DFT results

* Sr2YMn2AlO7 [No. 46]: r²SCAN+U electric field gradient Vzz at Sr -5.30 ×10²¹ V/m², Sr-site field-gradient asymmetry parameter 0.99, magnitude of the Sr quadrupole coupling constant 39.1 MHz, max. NQR freq. (Sr) 5.97 MHz, electric field gradient Vzz at Y -7.92 ×10²¹ V/m², Y-site field-gradient asymmetry parameter 0.20